Calculated properties

Q: What does r²SCAN give for rhombohedral Hf3 Rh4 Y1 [R$\bar{3}$m] (remark: metallic, and in good metals electrons carry most of the heat)?
A: The ratio of bulk modulus to shear modulus is 2.57, the speed of sound (longitudinal) is 4.03 km s⁻¹, the transverse speed of sound is 2.04 km s⁻¹, the average sound velocity is 2.29 km s⁻¹, the θ$_{Debye}$ is 257 K and the minimum phonon thermal conductivity is 0.64 W/(m·K).

Q: What does r²SCAN give for orthorhombic In3 Zn3 Zr2 [Pmmm] (remark: metallic, and in good metals electrons carry most of the heat)?
A: The ratio of bulk modulus to shear modulus is 1.56, the speed of sound (longitudinal) is 4.82 km s⁻¹, the transverse speed of sound is 2.84 km s⁻¹, the average sound velocity is 3.14 km s⁻¹, the θ$_{Debye}$ is 350 K and the minimum phonon thermal conductivity is 0.82 W/(m·K).

Task: estimate the r²SCAN+U result for monoclinic Bi2 Co1 Ga1 O6 [Cm].
Answer: ratio of bulk modulus to shear modulus 2.31, speed of sound (longitudinal) 4.15 km s⁻¹, transverse speed of sound 2.17 km s⁻¹, average sound velocity 2.43 km s⁻¹, θ$_{Debye}$ 307 K and minimum phonon thermal conductivity 0.85 W/(m·K)

Task: estimate the r²SCAN result for AgCuPO4 [I-4].
Answer: ratio of bulk modulus to shear modulus 2.47, speed of sound (longitudinal) 4.80 km s⁻¹, transverse speed of sound 2.46 km s⁻¹, average sound velocity 2.75 km s⁻¹, θ$_{Debye}$ 351 K and minimum phonon thermal conductivity 0.99 W/(m·K)

Q: What does r²SCAN give for triclinic B2 Cu1 O6 Sn1 [P$\bar{1}$]?
A: The ratio of bulk modulus to shear modulus is 2.05, the speed of sound (longitudinal) is 6.90 km s⁻¹, the transverse speed of sound is 3.75 km s⁻¹, the average sound velocity is 4.18 km s⁻¹, the θ$_{Debye}$ is 584 K and the minimum phonon thermal conductivity is 1.8 W/(m·K).

Task: estimate the r²SCAN result for tetragonal Ag1 N1 Sc2 Zr1 [P4/mmm] (remark: metallic, and in good metals electrons carry most of the heat).
Answer: ratio of bulk modulus to shear modulus 1.67, speed of sound (longitudinal) 6.31 km s⁻¹, transverse speed of sound 3.64 km s⁻¹, average sound velocity 4.04 km s⁻¹, θ$_{Debye}$ 464 K and minimum phonon thermal conductivity 1.1 W/(m·K)

Task: estimate the r²SCAN result for monoclinic S6 Sc5 [C2/m] (remark: metallic, and in good metals electrons carry most of the heat).
Answer: ratio of bulk modulus to shear modulus 1.45, speed of sound (longitudinal) 7.09 km s⁻¹, transverse speed of sound 4.25 km s⁻¹, average sound velocity 4.70 km s⁻¹, θ$_{Debye}$ 524 K and minimum phonon thermal conductivity 1.2 W/(m·K)

Task: estimate the r²SCAN result for tetragonal Hf3 Pd1 Rh2 [P4/mmm] (remark: metallic, and in good metals electrons carry most of the heat).
Answer: ratio of bulk modulus to shear modulus 7.23, speed of sound (longitudinal) 3.99 km s⁻¹, transverse speed of sound 1.36 km s⁻¹, average sound velocity 1.55 km s⁻¹, θ$_{Debye}$ 177 K and minimum phonon thermal conductivity 0.55 W/(m·K)

Q: What does r²SCAN give for trigonal Cu2 Mg1 P2 [P$\bar{3}$m1] (remark: metallic, and in good metals electrons carry most of the heat)?
A: The ratio of bulk modulus to shear modulus is 3.26, the speed of sound (longitudinal) is 5.42 km s⁻¹, the transverse speed of sound is 2.53 km s⁻¹, the average sound velocity is 2.85 km s⁻¹, the θ$_{Debye}$ is 339 K and the minimum phonon thermal conductivity is 0.93 W/(m·K).

Q: What does r²SCAN give for monoclinic As6 Ba1 Pt4 [C2/c]?
A: The ratio of bulk modulus to shear modulus is 2.00, the speed of sound (longitudinal) is 4.49 km s⁻¹, the transverse speed of sound is 2.46 km s⁻¹, the average sound velocity is 2.74 km s⁻¹, the θ$_{Debye}$ is 300 K and the minimum phonon thermal conductivity is 0.71 W/(m·K).

Task: estimate the r²SCAN result for orthorhombic Ga1 La2 O7 Sb1 [Imma].
Answer: ratio of bulk modulus to shear modulus 2.15, speed of sound (longitudinal) 6.50 km s⁻¹, transverse speed of sound 3.48 km s⁻¹, average sound velocity 3.89 km s⁻¹, θ$_{Debye}$ 489 K and minimum phonon thermal conductivity 1.3 W/(m·K)

Q: What does r²SCAN give for orthorhombic Al1 Cu1 S4 Sn1 [Imma]?
A: The ratio of bulk modulus to shear modulus is 1.96, the speed of sound (longitudinal) is 5.90 km s⁻¹, the transverse speed of sound is 3.25 km s⁻¹, the average sound velocity is 3.62 km s⁻¹, the θ$_{Debye}$ is 404 K and the minimum phonon thermal conductivity is 0.97 W/(m·K).

Task: estimate the r²SCAN result for rhombohedral Ge1 N1 Ti6 [R$\bar{3}$m] (remark: metallic, and in good metals electrons carry most of the heat).
Answer: ratio of bulk modulus to shear modulus 2.10, speed of sound (longitudinal) 6.89 km s⁻¹, transverse speed of sound 3.72 km s⁻¹, average sound velocity 4.15 km s⁻¹, θ$_{Debye}$ 498 K and minimum phonon thermal conductivity 1.3 W/(m·K)

Q: What does r²SCAN give for hexagonal TbB$_{2}$ (terbium diboride) [P6/mmm] (remark: metallic, and in good metals electrons carry most of the heat)?
A: The ratio of bulk modulus to shear modulus is 1.10, the speed of sound (longitudinal) is 6.76 km s⁻¹, the transverse speed of sound is 4.33 km s⁻¹, the average sound velocity is 4.76 km s⁻¹, the θ$_{Debye}$ is 614 K and the minimum phonon thermal conductivity is 1.6 W/(m·K).

Task: estimate the r²SCAN result for tetragonal Au8 Ca1 Zn4 [I4/mmm] (remark: metallic, and in good metals electrons carry most of the heat).
Answer: ratio of bulk modulus to shear modulus 4.96, speed of sound (longitudinal) 3.24 km s⁻¹, transverse speed of sound 1.29 km s⁻¹, average sound velocity 1.46 km s⁻¹, θ$_{Debye}$ 168 K and minimum phonon thermal conductivity 0.48 W/(m·K)

Task: estimate the r²SCAN result for Cu2NiS3 [Cc] (remark: metallic, and in good metals electrons carry most of the heat).
Answer: ratio of bulk modulus to shear modulus 3.54, speed of sound (longitudinal) 5.18 km s⁻¹, transverse speed of sound 2.34 km s⁻¹, average sound velocity 2.64 km s⁻¹, θ$_{Debye}$ 306 K and minimum phonon thermal conductivity 0.83 W/(m·K)

Task: estimate the r²SCAN result for La2Ni3Ga [P63/mmc] (remark: metallic, and in good metals electrons carry most of the heat).
Answer: ratio of bulk modulus to shear modulus 5.38, speed of sound (longitudinal) 3.86 km s⁻¹, transverse speed of sound 1.49 km s⁻¹, average sound velocity 1.69 km s⁻¹, θ$_{Debye}$ 184 K and minimum phonon thermal conductivity 0.51 W/(m·K)

Q: What does r²SCAN+U give for U3O8 [Cmmm]?
A: The ratio of bulk modulus to shear modulus is 2.80, the speed of sound (longitudinal) is 5.69 km s⁻¹, the transverse speed of sound is 2.80 km s⁻¹, the average sound velocity is 3.14 km s⁻¹, the θ$_{Debye}$ is 376 K and the minimum phonon thermal conductivity is 1.0 W/(m·K).

Q: What does r²SCAN+rVV10 give for triclinic C$_{8}$H$_{9}$BrF$_{3}$NO [P1]?
A: The ratio of bulk modulus to shear modulus is 1.84, the speed of sound (longitudinal) is 3.37 km s⁻¹, the transverse speed of sound is 1.89 km s⁻¹, the average sound velocity is 2.11 km s⁻¹, the θ$_{Debye}$ is 291 K and the minimum phonon thermal conductivity is 0.86 W/(m·K).

Q: What does r²SCAN give for orthorhombic Ga4 Ni1 Sm1 [Cmcm] (remark: metallic, and in good metals electrons carry most of the heat)?
A: The ratio of bulk modulus to shear modulus is 1.79, the speed of sound (longitudinal) is 4.59 km s⁻¹, the transverse speed of sound is 2.60 km s⁻¹, the average sound velocity is 2.89 km s⁻¹, the θ$_{Debye}$ is 333 K and the minimum phonon thermal conductivity is 0.82 W/(m·K).

Task: estimate the r²SCAN result for BaCa2PdO5 [Immm].
Answer: ratio of bulk modulus to shear modulus 1.73, speed of sound (longitudinal) 6.43 km s⁻¹, transverse speed of sound 3.68 km s⁻¹, average sound velocity 4.09 km s⁻¹, θ$_{Debye}$ 506 K and minimum phonon thermal conductivity 1.3 W/(m·K)

Task: estimate the r²SCAN result for monoclinic Ba3 Ca2 N6 Si2 [C2/c].
Answer: ratio of bulk modulus to shear modulus 2.35, speed of sound (longitudinal) 5.28 km s⁻¹, transverse speed of sound 2.75 km s⁻¹, average sound velocity 3.08 km s⁻¹, θ$_{Debye}$ 355 K and minimum phonon thermal conductivity 0.90 W/(m·K)

Task: estimate the r²SCAN+rVV10 result for triclinic In2 Ni1 Te4 [P1].
Answer: ratio of bulk modulus to shear modulus 2.16, speed of sound (longitudinal) 2.92 km s⁻¹, transverse speed of sound 1.56 km s⁻¹, average sound velocity 1.74 km s⁻¹, θ$_{Debye}$ 164 K and minimum phonon thermal conductivity 0.33 W/(m·K)

Task: estimate the r²SCAN+rVV10 result for tetragonal Ag2 Cd1 Si1 Te4 [I$\bar{4}$2m].
Answer: ratio of bulk modulus to shear modulus 3.44, speed of sound (longitudinal) 3.38 km s⁻¹, transverse speed of sound 1.55 km s⁻¹, average sound velocity 1.74 km s⁻¹, θ$_{Debye}$ 165 K and minimum phonon thermal conductivity 0.37 W/(m·K)

Task: estimate the r²SCAN result for orthorhombic Au1 La1 Sr1 [Cmcm] (remark: metallic, and in good metals electrons carry most of the heat).
Answer: ratio of bulk modulus to shear modulus 2.15, speed of sound (longitudinal) 2.64 km s⁻¹, transverse speed of sound 1.41 km s⁻¹, average sound velocity 1.58 km s⁻¹, θ$_{Debye}$ 148 K and minimum phonon thermal conductivity 0.30 W/(m·K)

Q: What does r²SCAN+rVV10 give for triclinic Cl2 F6 O2 Sb1 [P$\bar{1}$]?
A: The ratio of bulk modulus to shear modulus is 2.86, the speed of sound (longitudinal) is 2.51 km s⁻¹, the transverse speed of sound is 1.23 km s⁻¹, the average sound velocity is 1.38 km s⁻¹, the θ$_{Debye}$ is 162 K and the minimum phonon thermal conductivity is 0.43 W/(m·K).

Task: estimate the r²SCAN result for tetragonal C1 In1 Mn1 Y2 [P4/mmm] (remark: metallic, and in good metals electrons carry most of the heat).
Answer: ratio of bulk modulus to shear modulus 1.42, speed of sound (longitudinal) 5.36 km s⁻¹, transverse speed of sound 3.23 km s⁻¹, average sound velocity 3.57 km s⁻¹, θ$_{Debye}$ 391 K and minimum phonon thermal conductivity 0.89 W/(m·K)

Q: What does r²SCAN+U give for monoclinic Co1 O4 Te1 [P2$_{1}$/c]?
A: The ratio of bulk modulus to shear modulus is 1.79, the speed of sound (longitudinal) is 6.71 km s⁻¹, the transverse speed of sound is 3.80 km s⁻¹, the average sound velocity is 4.23 km s⁻¹, the θ$_{Debye}$ is 562 K and the minimum phonon thermal conductivity is 1.6 W/(m·K).

Task: estimate the r²SCAN+rVV10 result for monoclinic C$_{12}$H$_{12}$CuN$_{4}$O$_{4}$ [C2/c].
Answer: ratio of bulk modulus to shear modulus 2.35, speed of sound (longitudinal) 3.84 km s⁻¹, transverse speed of sound 2.00 km s⁻¹, average sound velocity 2.24 km s⁻¹, θ$_{Debye}$ 317 K and minimum phonon thermal conductivity 0.98 W/(m·K)

Q: What does r²SCAN+rVV10 give for tetragonal As2 Ba1 Zn1 [I4/mmm] (remark: metallic, and in good metals electrons carry most of the heat)?
A: The ratio of bulk modulus to shear modulus is 1.52, the speed of sound (longitudinal) is 4.18 km s⁻¹, the transverse speed of sound is 2.48 km s⁻¹, the average sound velocity is 2.74 km s⁻¹, the θ$_{Debye}$ is 281 K and the minimum phonon thermal conductivity is 0.60 W/(m·K).

Task: estimate the r²SCAN result for monoclinic LaZnB$_{5}$O$_{10}$ (lanthanum zinc pentaborate) [P2$_{1}$/c].
Answer: ratio of bulk modulus to shear modulus 2.17, speed of sound (longitudinal) 7.70 km s⁻¹, transverse speed of sound 4.12 km s⁻¹, average sound velocity 4.60 km s⁻¹, θ$_{Debye}$ 650 K and minimum phonon thermal conductivity 2.0 W/(m·K)

Task: estimate the r²SCAN result for Pt2Ge3 [P21/m] (remark: metallic, and in good metals electrons carry most of the heat).
Answer: ratio of bulk modulus to shear modulus 2.69, speed of sound (longitudinal) 4.04 km s⁻¹, transverse speed of sound 2.01 km s⁻¹, average sound velocity 2.26 km s⁻¹, θ$_{Debye}$ 256 K and minimum phonon thermal conductivity 0.65 W/(m·K)